Simulation summary

r²SCAN+rVV10 run on Mg2Al2Se5 (P-3m1) finished: vibrational Helmholtz free energy at 50 K = 36 meV per atom, vibrational Helmholtz free energy at 100 K = 32 meV per atom, vibrational Helmholtz free energy at 200 K = 15 meV per atom, vibrational Helmholtz free energy at 298 K = -12 meV per atom, vibrational Helmholtz free energy at 600 K = -139 meV per atom, vibrational Helmholtz free energy at 1000 K = -366 meV per atom
r²SCAN+rVV10 run on RbLaS2 (R-3m, no. 166) finished: vibrational Helmholtz free energy at 50 K = 26 meV per atom, vibrational Helmholtz free energy at 100 K = 21 meV per atom, vibrational Helmholtz free energy at 200 K = -1 meV per atom, vibrational Helmholtz free energy at 298 K = -35 meV per atom, vibrational Helmholtz free energy at 600 K = -181 meV per atom, vibrational Helmholtz free energy at 1000 K = -435 meV per atom
r²SCAN+rVV10 run on Sr2P2Se6 (P2_1/c, no. 14) finished: vibrational Helmholtz free energy at 50 K = 32 meV per atom, vibrational Helmholtz free energy at 100 K = 27 meV per atom, vibrational Helmholtz free energy at 200 K = 4 meV per atom, vibrational Helmholtz free energy at 298 K = -28 meV per atom, vibrational Helmholtz free energy at 600 K = -171 meV per atom, vibrational Helmholtz free energy at 1000 K = -419 meV per atom
r²SCAN run on B1 calcium sulphide finished: vibrational Helmholtz free energy at 50 K = 37 meV per atom, vibrational Helmholtz free energy at 100 K = 35 meV per atom, vibrational Helmholtz free energy at 200 K = 22 meV per atom, vibrational Helmholtz free energy at 298 K = -3 meV per atom, vibrational Helmholtz free energy at 600 K = -118 meV per atom, vibrational Helmholtz free energy at 1000 K = -331 meV per atom
r²SCAN run on SrIr2B2 (Fddd, no. 70) finished: vibrational Helmholtz free energy at 50 K = 55 meV per atom, vibrational Helmholtz free energy at 100 K = 52 meV per atom, vibrational Helmholtz free energy at 200 K = 39 meV per atom, vibrational Helmholtz free energy at 298 K = 17 meV per atom, vibrational Helmholtz free energy at 600 K = -89 meV per atom, vibrational Helmholtz free energy at 1000 K = -286 meV per atom
r²SCAN+rVV10 run on WMoTe3Se (P-6m2) finished: vibrational Helmholtz free energy at 50 K = 30 meV per atom, vibrational Helmholtz free energy at 100 K = 26 meV per atom, vibrational Helmholtz free energy at 200 K = 6 meV per atom, vibrational Helmholtz free energy at 298 K = -25 meV per atom, vibrational Helmholtz free energy at 600 K = -162 meV per atom, vibrational Helmholtz free energy at 1000 K = -404 meV per atom
r²SCAN run on LaSiO3F (P-62c, no. 190) finished: vibrational Helmholtz free energy at 50 K = 76 meV per atom, vibrational Helmholtz free energy at 100 K = 74 meV per atom, vibrational Helmholtz free energy at 200 K = 65 meV per atom, vibrational Helmholtz free energy at 298 K = 48 meV per atom, vibrational Helmholtz free energy at 600 K = -37 meV per atom, vibrational Helmholtz free energy at 1000 K = -203 meV per atom
r²SCAN run on CsBF4 (Pnma) finished: vibrational Helmholtz free energy at 50 K = 70 meV per atom, vibrational Helmholtz free energy at 100 K = 64 meV per atom, vibrational Helmholtz free energy at 200 K = 45 meV per atom, vibrational Helmholtz free energy at 298 K = 18 meV per atom, vibrational Helmholtz free energy at 600 K = -100 meV per atom, vibrational Helmholtz free energy at 1000 K = -310 meV per atom
r²SCAN+U+rVV10 run on TiOBr (titanium(III) oxybromide) (Pmmn, no. 59) finished: vibrational Helmholtz free energy at 50 K = 49 meV per atom, vibrational Helmholtz free energy at 100 K = 46 meV per atom, vibrational Helmholtz free energy at 200 K = 32 meV per atom, vibrational Helmholtz free energy at 298 K = 9 meV per atom, vibrational Helmholtz free energy at 600 K = -102 meV per atom, vibrational Helmholtz free energy at 1000 K = -306 meV per atom
r²SCAN run on Ca6ZrS8 (Fm-3m) finished: vibrational Helmholtz free energy at 50 K = 38 meV per atom, vibrational Helmholtz free energy at 100 K = 36 meV per atom, vibrational Helmholtz free energy at 200 K = 22 meV per atom, vibrational Helmholtz free energy at 298 K = -3 meV per atom, vibrational Helmholtz free energy at 600 K = -119 meV per atom, vibrational Helmholtz free energy at 1000 K = -332 meV per atom
r²SCAN+rVV10 run on Ga7Te10 (R32, no. 155) finished: vibrational Helmholtz free energy at 50 K = 22 meV per atom, vibrational Helmholtz free energy at 100 K = 15 meV per atom, vibrational Helmholtz free energy at 200 K = -11 meV per atom, vibrational Helmholtz free energy at 298 K = -50 meV per atom, vibrational Helmholtz free energy at 600 K = -211 meV per atom, vibrational Helmholtz free energy at 1000 K = -484 meV per atom
r²SCAN+rVV10 run on MgMn2Te4 (Fd-3m, no. 227) finished: vibrational Helmholtz free energy at 50 K = 23 meV per atom, vibrational Helmholtz free energy at 100 K = 16 meV per atom, vibrational Helmholtz free energy at 200 K = -10 meV per atom, vibrational Helmholtz free energy at 298 K = -48 meV per atom, vibrational Helmholtz free energy at 600 K = -207 meV per atom, vibrational Helmholtz free energy at 1000 K = -478 meV per atom
r²SCAN run on Al2O3 (aluminium oxide) (C2/m, no. 12) finished: vibrational Helmholtz free energy at 50 K = 93 meV per atom, vibrational Helmholtz free energy at 100 K = 93 meV per atom, vibrational Helmholtz free energy at 200 K = 89 meV per atom, vibrational Helmholtz free energy at 298 K = 81 meV per atom, vibrational Helmholtz free energy at 600 K = 25 meV per atom, vibrational Helmholtz free energy at 1000 K = -102 meV per atom
r²SCAN run on CsIO3 (caesium iodate) (Pmn2_1, no. 31) finished: vibrational Helmholtz free energy at 50 K = 50 meV per atom, vibrational Helmholtz free energy at 100 K = 45 meV per atom, vibrational Helmholtz free energy at 200 K = 24 meV per atom, vibrational Helmholtz free energy at 298 K = -6 meV per atom, vibrational Helmholtz free energy at 600 K = -135 meV per atom, vibrational Helmholtz free energy at 1000 K = -362 meV per atom
r²SCAN+U run on Cr2WF8 (P-1, no. 2) finished: vibrational Helmholtz free energy at 50 K = 50 meV per atom, vibrational Helmholtz free energy at 100 K = 48 meV per atom, vibrational Helmholtz free energy at 200 K = 35 meV per atom, vibrational Helmholtz free energy at 298 K = 13 meV per atom, vibrational Helmholtz free energy at 600 K = -94 meV per atom, vibrational Helmholtz free energy at 1000 K = -292 meV per atom
r²SCAN run on Co2MnSe4 (Fd-3m, no. 227) finished: vibrational Helmholtz free energy at 50 K = 35 meV per atom, vibrational Helmholtz free energy at 100 K = 33 meV per atom, vibrational Helmholtz free energy at 200 K = 17 meV per atom, vibrational Helmholtz free energy at 298 K = -9 meV per atom, vibrational Helmholtz free energy at 600 K = -132 meV per atom, vibrational Helmholtz free energy at 1000 K = -353 meV per atom
r²SCAN run on γ-barium metaphosphate finished: vibrational Helmholtz free energy at 50 K = 92 meV per atom, vibrational Helmholtz free energy at 100 K = 90 meV per atom, vibrational Helmholtz free energy at 200 K = 80 meV per atom, vibrational Helmholtz free energy at 298 K = 64 meV per atom, vibrational Helmholtz free energy at 600 K = -17 meV per atom, vibrational Helmholtz free energy at 1000 K = -175 meV per atom
r²SCAN+U+rVV10 run on VOBr (Pmmn) finished: vibrational Helmholtz free energy at 50 K = 52 meV per atom, vibrational Helmholtz free energy at 100 K = 49 meV per atom, vibrational Helmholtz free energy at 200 K = 35 meV per atom, vibrational Helmholtz free energy at 298 K = 13 meV per atom, vibrational Helmholtz free energy at 600 K = -94 meV per atom, vibrational Helmholtz free energy at 1000 K = -292 meV per atom
r²SCAN+U run on Ti4O5 (I4/m) finished: vibrational Helmholtz free energy at 50 K = 67 meV per atom, vibrational Helmholtz free energy at 100 K = 66 meV per atom, vibrational Helmholtz free energy at 200 K = 60 meV per atom, vibrational Helmholtz free energy at 298 K = 47 meV per atom, vibrational Helmholtz free energy at 600 K = -30 meV per atom, vibrational Helmholtz free energy at 1000 K = -188 meV per atom
r²SCAN+U run on SrMgVF6 (P-31c, no. 163) finished: vibrational Helmholtz free energy at 50 K = 50 meV per atom, vibrational Helmholtz free energy at 100 K = 48 meV per atom, vibrational Helmholtz free energy at 200 K = 36 meV per atom, vibrational Helmholtz free energy at 298 K = 15 meV per atom, vibrational Helmholtz free energy at 600 K = -88 meV per atom, vibrational Helmholtz free energy at 1000 K = -282 meV per atom
r²SCAN run on BaPd(PO4)2 (C2/m, no. 12) finished: vibrational Helmholtz free energy at 50 K = 87 meV per atom, vibrational Helmholtz free energy at 100 K = 86 meV per atom, vibrational Helmholtz free energy at 200 K = 77 meV per atom, vibrational Helmholtz free energy at 298 K = 62 meV per atom, vibrational Helmholtz free energy at 600 K = -16 meV per atom, vibrational Helmholtz free energy at 1000 K = -172 meV per atom
r²SCAN run on spinel trihafnium tetranitride finished: vibrational Helmholtz free energy at 50 K = 66 meV per atom, vibrational Helmholtz free energy at 100 K = 64 meV per atom, vibrational Helmholtz free energy at 200 K = 54 meV per atom, vibrational Helmholtz free energy at 298 K = 36 meV per atom, vibrational Helmholtz free energy at 600 K = -54 meV per atom, vibrational Helmholtz free energy at 1000 K = -229 meV per atom
r²SCAN+rVV10 run on NaAgPbBr4 (Imma) finished: vibrational Helmholtz free energy at 50 K = 14 meV per atom, vibrational Helmholtz free energy at 100 K = 4 meV per atom, vibrational Helmholtz free energy at 200 K = -31 meV per atom, vibrational Helmholtz free energy at 298 K = -78 meV per atom, vibrational Helmholtz free energy at 600 K = -266 meV per atom, vibrational Helmholtz free energy at 1000 K = -575 meV per atom
r²SCAN run on Zn2(TeO3)F2 (Pnma, no. 62) finished: vibrational Helmholtz free energy at 50 K = 55 meV per atom, vibrational Helmholtz free energy at 100 K = 53 meV per atom, vibrational Helmholtz free energy at 200 K = 41 meV per atom, vibrational Helmholtz free energy at 298 K = 20 meV per atom, vibrational Helmholtz free energy at 600 K = -81 meV per atom, vibrational Helmholtz free energy at 1000 K = -271 meV per atom
r²SCAN run on BiTiRuO6 (P312) finished: vibrational Helmholtz free energy at 50 K = 63 meV per atom, vibrational Helmholtz free energy at 100 K = 61 meV per atom, vibrational Helmholtz free energy at 200 K = 51 meV per atom, vibrational Helmholtz free energy at 298 K = 33 meV per atom, vibrational Helmholtz free energy at 600 K = -59 meV per atom, vibrational Helmholtz free energy at 1000 K = -236 meV per atom
r²SCAN run on TiSn3O8 (Immm, no. 71) finished: vibrational Helmholtz free energy at 50 K = 71 meV per atom, vibrational Helmholtz free energy at 100 K = 70 meV per atom, vibrational Helmholtz free energy at 200 K = 63 meV per atom, vibrational Helmholtz free energy at 298 K = 49 meV per atom, vibrational Helmholtz free energy at 600 K = -30 meV per atom, vibrational Helmholtz free energy at 1000 K = -190 meV per atom
r²SCAN run on Cu3TaSe2S2 (Cmm2) finished: vibrational Helmholtz free energy at 50 K = 33 meV per atom, vibrational Helmholtz free energy at 100 K = 28 meV per atom, vibrational Helmholtz free energy at 200 K = 9 meV per atom, vibrational Helmholtz free energy at 298 K = -21 meV per atom, vibrational Helmholtz free energy at 600 K = -156 meV per atom, vibrational Helmholtz free energy at 1000 K = -394 meV per atom
r²SCAN+rVV10 run on Lu2CCl2 (R-3m, no. 166) finished: vibrational Helmholtz free energy at 50 K = 41 meV per atom, vibrational Helmholtz free energy at 100 K = 38 meV per atom, vibrational Helmholtz free energy at 200 K = 22 meV per atom, vibrational Helmholtz free energy at 298 K = -3 meV per atom, vibrational Helmholtz free energy at 600 K = -123 meV per atom, vibrational Helmholtz free energy at 1000 K = -339 meV per atom
r²SCAN+rVV10 run on RbPb2Br5 (I4/mcm, no. 140) finished: vibrational Helmholtz free energy at 50 K = 12 meV per atom, vibrational Helmholtz free energy at 100 K = 2 meV per atom, vibrational Helmholtz free energy at 200 K = -34 meV per atom, vibrational Helmholtz free energy at 298 K = -82 meV per atom, vibrational Helmholtz free energy at 600 K = -274 meV per atom, vibrational Helmholtz free energy at 1000 K = -589 meV per atom
r²SCAN run on zinc metasilicate ilmenite finished: vibrational Helmholtz free energy at 50 K = 86 meV per atom, vibrational Helmholtz free energy at 100 K = 85 meV per atom, vibrational Helmholtz free energy at 200 K = 80 meV per atom, vibrational Helmholtz free energy at 298 K = 68 meV per atom, vibrational Helmholtz free energy at 600 K = 2 meV per atom, vibrational Helmholtz free energy at 1000 K = -139 meV per atom
r²SCAN run on Mn2ZrS4 (P4_122, no. 91) finished: vibrational Helmholtz free energy at 50 K = 36 meV per atom, vibrational Helmholtz free energy at 100 K = 33 meV per atom, vibrational Helmholtz free energy at 200 K = 16 meV per atom, vibrational Helmholtz free energy at 298 K = -11 meV per atom, vibrational Helmholtz free energy at 600 K = -135 meV per atom, vibrational Helmholtz free energy at 1000 K = -360 meV per atom
r²SCAN run on NaGdO2 (I4_1/amd, no. 141) finished: vibrational Helmholtz free energy at 50 K = 49 meV per atom, vibrational Helmholtz free energy at 100 K = 47 meV per atom, vibrational Helmholtz free energy at 200 K = 35 meV per atom, vibrational Helmholtz free energy at 298 K = 14 meV per atom, vibrational Helmholtz free energy at 600 K = -90 meV per atom, vibrational Helmholtz free energy at 1000 K = -286 meV per atom